Calculated properties

Boltzmann equation in r2SCAN predicts that ZnGe5As2 [P-4m2] (temperature: 150) has a mean ratio of phonon line width to phonon frequency at 150 K (DFT-BTE, r2SCAN) of 0.24 % and a r2SCAN BTE coherent share of κ_lat at 150 K of 0.09 %.